Crystal	Space group	Theory	Compression modulus [GPa]
Cu$_{5}$Ga$_{7}$Mg	Imm2, #44	DFT-r2SCAN	101
TaVW6	Cmmm	DFT-r2SCAN	291
YOF (yttrium oxyfluoride)	P2$_{1}$/c, #14	DFT-r2SCAN	129
Pd7SnAs2	I4/mmm	DFT-r2SCAN	155
AgAuBaMg$_{2}$	I4mm, #107	DFT-r2SCAN	44
Ga$_{2}$LaNi$_{4}$Sr$_{2}$	C2/m, #12	DFT-r2SCAN	52
La$_{5}$Li$_{5}$N$_{12}$Si$_{4}$	P$\bar{4}$b2, #117	DFT-r2SCAN	137
TiCl$_{3}$ (titanium trichloride)	C2/m, #12	r²SCAN+U+rVV10	17
Y4N2Se2S	C2/m	DFT-r2SCAN	77
Li2PtAl	F-43m	DFT-r2SCAN	92
ZrNCl (zirconium nitride chloride)	R$\bar{3}$m, #166	r²SCAN+rVV10	55
YNb2Ga2	I4/mmm	DFT-r2SCAN	115